Relaxed structures from a DFT study of V on Si's site at the perfect screw dislocation in Si (Fd-3m)

They can include metastable forms and reference structures, such as a clean host or a free molecule. Learned potentials proposed many of the starting structures, and made any amorphous part.

The defect in the dipole's cell (Si575V, charge +1, net moment 0.9 μB), relaxed in r2SCAN:
576
Lattice="20.3435 -18.8596 1.9249 19.8426 18.8596 -1.9245 0 0 15.3992" pbc="T T T"
Si 28.895 9.803 -0.959
Si 13.278 8.982 -0.699
Si 26.666 9.048 -0.74
Si 13.275 6.623 -0.63
Si 15.501 9.777 -0.554
Si 24.414 13.001 -0.578
Si 17.762 5.878 -0.465
Si 24.447 5.913 -0.542
Si 19.982 6.68 -0.456
Si 19.974 9.038 -0.497
Si 22.197 9.839 -0.541
Si 15.499 12.136 -0.518
Si 22.19 12.199 -0.485
Si 17.719 12.935 -0.443
Si 17.79 3.522 -0.324
Si 17.698 15.291 -0.305
Si 19.91 16.103 -0.286
Si 13.565 -0.452 0.048
Si 26.721 -0.396 0.041
Si 15.73 0.365 -0.03
Si 39.046 0.385 0.016
Si 19.842 18.456 -0.035
Si 32.354 0.335 0.105
Si 5.594 0.442 0.083
Si 24.648 -3.509 0.393
Si 13.5 -2.812 0.361
Si 5.488 2.788 0.361
Si 34.553 3.501 0.415
Si 26.875 -2.722 0.535
Si 11.315 -3.705 0.645
Si 28.928 0.207 0.559
Si 32.344 2.687 0.567
Si 7.719 3.517 0.609
Si 11.306 -6.025 0.719
Si 7.713 5.894 0.701
Si 29.156 -6.625 0.82
Si 30.025 6.632 0.833
Si 30.022 9.001 0.913
Si 9.055 -6.695 1.042
Si 9.926 6.668 1.044
Si 9.926 9.036 0.958
Si 31.346 -5.779 1.14
Si 27.796 5.876 1.107
Si 31.303 -3.36 1.155
Si 27.804 3.512 1.153
Si 12.153 9.805 1.169
Si 25.551 9.834 1.226
Si 12.201 2.681 1.348
Si 14.406 5.85 1.338
Si 25.547 12.202 1.296
Si 6.762 -2.667 1.379
Si 16.63 6.647 1.435
Si 23.328 6.697 1.394
Si 16.624 9.005 1.386
Si 23.321 9.057 1.365
Si 18.846 9.805 1.428
Si 14.375 12.922 1.394
Si 4.545 -3.493 1.502
Si 33.567 -2.785 1.541
Si 25.579 2.754 1.509
Si 14.421 3.49 1.489
Si 21.106 5.901 1.474
Si 18.837 12.162 1.475
Si 21.056 12.965 1.463
Si 10.281 -0.55 1.605
Si 18.915 2.736 1.633
Si 21.128 3.543 1.607
Si 21.028 15.32 1.61
Si 23.341 -0.395 1.915
Si 33.541 -0.45 1.924
Si 2.191 0.414 1.911
Si 12.4 0.356 1.882
Si 18.985 0.384 1.899
Si 25.513 0.407 1.852
Si 16.777 -0.43 1.952
Si 6.673 -0.34 2.03
Si 35.743 0.373 1.958
Si 19.16 -16.122 2.192
Si 21.371 -15.307 2.208
Si 21.278 -3.541 2.206
Si 16.827 -2.785 2.186
Si 21.352 -12.95 2.338
Si 19.091 -6.697 2.339
Si 21.309 -5.895 2.349
Si 14.615 -3.591 2.291
Si 23.49 -2.733 2.254
Si 35.675 2.716 2.289
Si 4.362 3.575 2.288
Si 16.895 -12.21 2.381
Si 23.57 -12.145 2.411
Si 16.883 -9.853 2.429
Si 23.571 -9.786 2.441
Si 19.103 -9.053 2.385
Si 14.628 -5.949 2.422
Si 14.673 -13.005 2.476
Si 25.797 -6.622 2.512
Si 10.151 -2.776 2.512
Si 12.413 -9.104 2.623
Si 25.79 -8.978 2.577
Si 12.413 -6.752 2.63
Si 28.054 -3.49 2.584
Si 31.167 3.488 2.583
Si 28.034 -5.855 2.699
Si 8.812 2.871 2.655
Si 31.157 5.848 2.704
Si 8.707 0.564 2.933
Si 28.897 9.809 2.89
Si 7.935 -5.874 3.033
Si 28.786 0.524 2.978
Si 11.057 5.858 3.036
Si 32.491 -6.691 3.067
Si 28.919 2.841 3.072
Si 26.685 6.652 3.1
Si 13.271 9.014 3.145
Si 26.676 9.025 3.111
Si 7.944 -3.503 3.155
Si 30.27 -2.752 3.2
Si 11.059 3.49 3.18
Si 13.279 6.648 3.218
Si 24.449 5.914 3.309
Si 15.501 9.784 3.295
Si 22.193 9.832 3.305
Si 15.494 12.14 3.329
Si 24.41 12.991 3.259
Si 24.467 3.56 3.434
Si 17.755 5.871 3.382
Si 19.976 6.675 3.39
Si 19.97 9.033 3.35
Si 22.186 12.191 3.361
Si 17.715 12.939 3.408
Si 34.706 -3.585 3.452
Si 3.394 -2.723 3.484
Si 15.56 2.704 3.471
Si 22.25 2.761 3.549
Si 17.778 3.513 3.521
Si 17.692 15.295 3.547
Si 36.921 -2.783 3.56
Si 19.904 16.105 3.569
Si 3.237 -0.381 3.827
Si 26.729 -0.363 3.762
Si 36.897 -0.431 3.825
Si 15.6 0.359 3.828
Si 22.284 0.411 3.822
Si 13.376 -0.458 3.929
Si 20.095 -0.404 3.852
Si 5.403 0.435 3.901
Si 32.512 0.363 3.928
Si 39.096 0.385 3.858
Si 19.839 18.455 3.852
Si 22.496 -16.095 4.108
Si 17.948 -3.568 4.125
Si 20.159 -2.756 4.102
Si 18.046 -15.338 4.153
Si 24.633 -3.496 4.241
Si 13.486 -2.804 4.209
Si 30.407 -0.573 4.214
Si 5.473 2.794 4.214
Si 18.017 -12.982 4.286
Si 24.69 -12.93 4.338
Si 20.235 -12.178 4.273
Si 20.226 -9.82 4.312
Si 15.755 -6.726 4.335
Si 22.438 -6.659 4.299
Si 17.972 -5.924 4.259
Si 34.531 3.493 4.27
Si 13.545 -12.24 4.445
Si 15.76 -9.083 4.369
Si 22.447 -9.017 4.353
Si 24.66 -5.855 4.395
Si 26.852 -2.686 4.365
Si 32.311 2.687 4.417
Si 26.912 -12.146 4.507
Si 13.541 -9.888 4.506
Si 26.913 -9.792 4.518
Si 11.255 -3.532 4.458
Si 7.657 3.686 4.496
Si 11.264 -5.908 4.554
Si 7.67 6.005 4.569
Si 29.15 -6.683 4.686
Si 30.022 6.651 4.69
Si 29.142 -9.04 4.762
Si 9.929 9.026 4.818
Si 30.022 9.013 4.764
Si 9.05 -6.683 4.896
Si 9.921 6.669 4.893
Si 31.402 -6.018 5.008
Si 27.803 5.884 5.013
Si 31.416 -3.701 5.069
Si 27.804 3.518 5.096
Si 12.161 9.77 5.058
Si 25.542 9.843 5.062
Si 25.536 12.204 5.14
Si 6.77 -2.699 5.2
Si 12.211 2.653 5.226
Si 14.402 5.847 5.188
Si 23.322 6.699 5.24
Si 16.623 9.003 5.235
Si 23.317 9.057 5.213
Si 4.55 -3.509 5.34
Si 14.429 3.48 5.344
Si 21.1 5.904 5.321
Si 16.629 6.643 5.286
Si 18.847 9.804 5.278
Si 18.839 12.164 5.324
Si 14.382 12.91 5.256
Si 21.061 12.967 5.312
Si 33.597 -2.814 5.391
Si 25.576 2.781 5.37
Si 8.685 0.533 5.456
Si 18.907 2.738 5.477
Si 21.121 3.548 5.452
Si 21.035 15.325 5.458
Si 6.567 -0.375 5.737
Si 18.963 0.385 5.726
Si 25.642 0.438 5.675
Si 33.668 -0.46 5.751
Si 16.774 -0.432 5.755
Si 23.43 -0.378 5.76
Si 2.199 0.411 5.817
Si 35.831 0.359 5.8
Si 12.298 0.326 5.877
Si 19.174 -16.124 6.041
Si 16.821 -2.783 6.026
Si 21.384 -15.314 6.057
Si 14.611 -3.593 6.135
Si 21.283 -3.532 6.06
Si 23.496 -2.72 6.109
Si 35.682 2.701 6.126
Si 4.36 3.573 6.146
Si 21.359 -12.957 6.188
Si 16.89 -12.21 6.234
Si 19.102 -9.05 6.238
Si 19.092 -6.693 6.194
Si 21.311 -5.888 6.202
Si 14.67 -13.011 6.335
Si 23.577 -12.155 6.262
Si 16.881 -9.853 6.281
Si 23.568 -9.798 6.291
Si 14.63 -5.948 6.264
Si 12.409 -9.09 6.448
Si 25.793 -9.016 6.422
Si 12.407 -6.733 6.434
Si 25.785 -6.656 6.356
Si 28.005 -3.513 6.401
Si 8.819 2.757 6.365
Si 31.129 3.48 6.444
Si 28.01 -5.876 6.542
Si 10.161 -2.885 6.504
Si 31.141 5.848 6.556
Si 30.369 -0.6 6.692
Si 28.893 9.811 6.742
Si 10.263 -0.578 6.781
Si 7.919 -5.873 6.888
Si 30.255 -2.908 6.915
Si 11.041 5.851 6.885
Si 26.654 6.723 6.94
Si 32.509 -6.742 6.989
Si 7.915 -3.505 7.032
Si 28.908 2.761 7.03
Si 11.027 3.482 7.006
Si 13.277 8.981 7.015
Si 26.658 9.069 6.955
Si 13.275 6.622 7.076
Si 15.501 9.775 7.149
Si 24.417 12.994 7.116
Si 17.764 5.878 7.234
Si 24.439 5.926 7.158
Si 19.985 6.679 7.243
Si 19.975 9.037 7.202
Si 22.199 9.836 7.157
Si 15.498 12.133 7.188
Si 22.191 12.196 7.213
Si 34.711 -3.596 7.314
Si 3.411 -2.725 7.328
Si 15.58 2.712 7.33
Si 24.449 3.573 7.288
Si 17.717 12.934 7.262
Si 36.919 -2.787 7.422
Si 22.236 2.768 7.395
Si 17.793 3.523 7.377
Si 17.693 15.291 7.403
Si 19.905 16.102 7.418
Si 32.389 0.31 7.617
Si 22.269 0.415 7.636
Si 3.367 -0.381 7.694
Si 13.568 -0.449 7.749
Si 20.068 -0.402 7.684
Si 26.635 -0.384 7.693
Si 36.87 -0.439 7.713
Si 15.733 0.368 7.672
Si 39.059 0.382 7.728
Si 19.833 18.454 7.683
Si 5.592 0.439 7.787
Si 20.149 -2.753 7.949
Si 28.746 0.544 7.912
Si 22.493 -16.094 7.971
Si 18.047 -15.34 7.997
Si 17.939 -3.563 7.973
Si 18.019 -12.985 8.133
Si 20.236 -12.18 8.119
Si 22.436 -6.664 8.148
Si 17.965 -5.92 8.109
Si 24.634 -3.508 8.088
Si 13.502 -2.81 8.061
Si 5.487 2.785 8.064
Si 34.526 3.468 8.101
Si 24.692 -12.93 8.199
Si 20.226 -9.823 8.16
Si 15.754 -9.082 8.221
Si 22.445 -9.021 8.201
Si 15.746 -6.723 8.187
Si 24.657 -5.865 8.24
Si 26.853 -2.705 8.226
Si 32.308 2.642 8.224
Si 13.53 -12.23 8.294
Si 11.317 -3.702 8.345
Si 7.717 3.513 8.312
Si 26.906 -12.129 8.406
Si 13.527 -9.866 8.353
Si 26.908 -9.78 8.396
Si 11.307 -6.021 8.419
Si 7.711 5.889 8.406
Si 29.142 -6.676 8.534
Si 30.021 6.664 8.544
Si 29.143 -9.037 8.616
Si 30.026 9.024 8.619
Si 9.055 -6.69 8.742
Si 9.924 9.026 8.671
Si 27.767 5.998 8.848
Si 9.925 6.661 8.751
Si 31.367 -5.934 8.867
Si 31.363 -3.58 8.93
Si 27.754 3.681 8.908
Si 12.153 9.787 8.901
Si 25.549 9.841 8.932
Si 12.202 2.682 9.049
Si 14.407 5.852 9.044
Si 25.547 12.206 8.998
Si 6.762 -2.669 9.078
Si 16.632 6.647 9.136
Si 23.327 6.702 9.099
Si 16.625 9.004 9.089
Si 23.321 9.06 9.068
Si 18.848 9.804 9.129
Si 14.373 12.917 9.103
Si 4.546 -3.498 9.199
Si 33.577 -2.817 9.24
Si 25.57 2.793 9.212
Si 14.423 3.492 9.191
Si 21.106 5.902 9.177
Si 18.838 12.161 9.177
Si 21.058 12.963 9.163
Si 10.283 -0.549 9.304
Si 18.919 2.737 9.337
Si 21.133 3.545 9.314
Si 21.028 15.318 9.311
Si 25.488 0.438 9.533
Si 33.465 -0.476 9.558
Si 23.327 -0.38 9.612
Si 35.687 0.348 9.641
Si 2.185 0.412 9.622
Si 12.402 0.357 9.583
Si 18.989 0.386 9.611
Si 16.78 -0.427 9.657
Si 6.675 -0.342 9.731
Si 19.162 -16.124 9.893
Si 21.372 -15.308 9.91
Si 21.276 -3.538 9.905
Si 16.83 -2.782 9.888
Si 23.484 -2.721 9.949
Si 21.351 -12.952 10.039
Si 19.09 -6.699 10.04
Si 21.308 -5.893 10.05
Si 14.618 -3.587 9.992
Si 35.658 2.696 9.975
Si 4.361 3.576 9.99
Si 16.886 -12.221 10.079
Si 23.568 -12.148 10.112
Si 16.878 -9.862 10.128
Si 23.566 -9.79 10.142
Si 19.1 -9.057 10.085
Si 14.632 -5.943 10.123
Si 14.663 -13.028 10.169
Si 25.786 -6.631 10.21
Si 10.152 -2.774 10.212
Si 12.416 -9.092 10.325
Si 25.784 -8.984 10.278
Si 12.417 -6.743 10.331
Si 28.018 -3.508 10.262
Si 31.161 3.472 10.258
Si 28.019 -5.869 10.395
Si 28.787 0.556 10.386
Si 8.813 2.87 10.357
Si 31.161 5.839 10.393
Si 8.708 0.563 10.633
Si 28.897 9.821 10.598
Si 7.935 -5.872 10.734
Si 28.915 2.849 10.735
Si 11.058 5.856 10.742
Si 32.491 -6.715 10.829
Si 30.244 -2.834 10.834
Si 26.672 6.702 10.84
Si 26.669 9.061 10.835
Si 7.945 -3.501 10.856
Si 11.06 3.488 10.883
Si 13.28 6.645 10.929
Si 13.273 9.01 10.867
Si 24.447 5.924 11.02
Si 15.502 9.785 10.998
Si 22.194 9.833 11.008
Si 15.494 12.142 11.036
Si 24.411 12.99 10.963
Si 24.473 3.569 11.149
Si 17.756 5.87 11.084
Si 19.977 6.675 11.092
Si 19.971 9.032 11.052
Si 22.188 12.191 11.062
Si 17.715 12.941 11.11
Si 34.695 -3.588 11.171
Si 3.395 -2.726 11.183
Si 15.562 2.702 11.172
Si 17.78 3.513 11.223
Si 36.907 -2.783 11.269
Si 22.258 2.765 11.259
Si 17.689 15.298 11.25
Si 19.901 16.106 11.269
Si 26.78 -0.331 11.384
Si 3.241 -0.383 11.529
Si 36.827 -0.432 11.538
Si 15.602 0.359 11.531
Si 22.309 0.415 11.541
Si 19.828 18.457 11.545
Si 13.377 -0.457 11.631
Si 20.114 -0.399 11.563
Si 32.418 0.309 11.601
Si 5.405 0.435 11.602
Si 39.049 0.381 11.566
Si 30.279 -0.645 11.668
Si 22.495 -16.095 11.811
Si 18.032 -15.349 11.848
Si 17.953 -3.566 11.827
Si 20.165 -2.753 11.805
Si 24.643 -3.476 11.928
Si 13.487 -2.802 11.91
Si 5.474 2.796 11.914
Si 18.011 -12.991 11.983
Si 24.691 -12.928 12.039
Si 20.231 -12.18 11.973
Si 20.225 -9.82 12.012
Si 15.757 -6.726 12.035
Si 22.444 -6.652 11.998
Si 17.974 -5.923 11.959
Si 26.858 -2.646 12.046
Si 34.525 3.474 11.959
Si 13.544 -12.244 12.137
Si 15.76 -9.084 12.068
Si 22.448 -9.012 12.053
Si 24.666 -5.838 12.092
Si 32.307 2.648 12.085
Si 26.912 -12.141 12.209
Si 13.542 -9.89 12.203
Si 26.913 -9.785 12.219
Si 11.256 -3.527 12.159
Si 7.658 3.69 12.196
Si 11.266 -5.903 12.255
Si 7.672 6.01 12.269
Si 29.144 -6.666 12.391
Si 30.031 6.643 12.38
Si 29.139 -9.026 12.466
Si 9.929 9.039 12.518
Si 30.025 9.008 12.462
Si 9.051 -6.673 12.601
Si 9.922 6.679 12.594
Si 31.372 -5.942 12.735
Si 27.821 5.864 12.712
Si 31.335 -3.6 12.824
Si 27.851 3.483 12.789
Si 12.152 9.806 12.763
Si 25.538 9.855 12.783
Si 6.772 -2.699 12.9
Si 12.211 2.651 12.926
Si 14.406 5.839 12.89
Si 23.32 6.7 12.948
Si 16.625 9.003 12.936
Si 23.316 9.059 12.918
Si 25.534 12.213 12.852
Si 4.552 -3.51 13.04
Si 14.43 3.475 13.045
Si 21.1 5.904 13.025
Si 16.63 6.643 12.986
Si 18.848 9.805 12.977
Si 18.842 12.163 13.023
Si 14.376 12.922 12.956
Si 21.063 12.968 13.011
Si 33.56 -2.821 13.101
Si 25.611 2.778 13.075
Si 8.687 0.533 13.155
Si 18.91 2.737 13.18
Si 21.123 3.548 13.157
Si 21.038 15.327 13.155
Si 6.57 -0.374 13.435
Si 18.97 0.384 13.43
Si 25.749 0.436 13.369
Si 33.522 -0.48 13.498
Si 16.779 -0.433 13.457
Si 23.505 -0.369 13.468
Si 2.193 0.413 13.512
Si 35.725 0.355 13.52
Si 12.296 0.325 13.577
Si 19.163 -16.126 13.739
Si 16.823 -2.784 13.727
Si 21.377 -15.313 13.756
Si 14.613 -3.593 13.835
Si 21.297 -3.526 13.761
Si 23.517 -2.715 13.81
Si 35.665 2.702 13.83
Si 4.361 3.579 13.843
Si 21.36 -12.953 13.886
Si 16.885 -12.218 13.931
Si 19.101 -9.051 13.937
Si 19.096 -6.692 13.893
Si 21.316 -5.884 13.901
Si 14.663 -13.025 14.025
Si 23.58 -12.143 13.961
Si 16.88 -9.858 13.98
Si 23.58 -9.781 13.99
Si 14.631 -5.949 13.963
Si 12.411 -9.092 14.146
Si 25.807 -8.982 14.12
Si 12.408 -6.734 14.133
Si 25.814 -6.609 14.053
Si 28.069 -3.392 14.073
V 30.376 0.209 14.079
Si 8.82 2.758 14.063
Si 31.175 3.444 14.133
Si 28.04 -5.784 14.235
Si 10.161 -2.885 14.205
Si 31.149 5.829 14.24
Si 30.221 -2.37 14.525
Si 10.262 -0.578 14.482
Si 7.919 -5.869 14.592
Si 29.009 2.538 14.636
Si 11.041 5.852 14.581
Si 26.669 6.691 14.64
Si 32.488 -6.692 14.698
Si 7.914 -3.502 14.734
Si 11.027 3.483 14.704
Si 34.699 -3.584 15.019
Si 3.413 -2.723 15.026
Si 15.579 2.708 15.029
Si 24.463 3.557 14.987
Si 36.911 -2.783 15.121
Si 22.245 2.762 15.095
Si 22.3 0.408 15.332
Si 3.37 -0.378 15.385
Si 20.088 -0.403 15.381
Si 36.85 -0.433 15.399
Si 20.156 -2.754 15.648
Si 22.493 -16.09 15.668
Si 18.037 -15.346 15.696
Si 17.943 -3.563 15.672
Si 18.014 -12.988 15.831
Si 20.233 -12.181 15.817
Si 22.442 -6.662 15.847
Si 17.966 -5.921 15.808
Si 24.696 -12.922 15.897
Si 20.227 -9.824 15.859
Si 15.754 -9.085 15.919
Si 22.448 -9.019 15.899
Si 15.746 -6.726 15.885
Si 24.665 -5.863 15.941
Si 13.535 -12.24 15.989
Si 13.526 -9.873 16.049
Si 26.91 -12.113 16.103
Si 26.918 -9.758 16.092
Si 29.15 -8.998 16.308
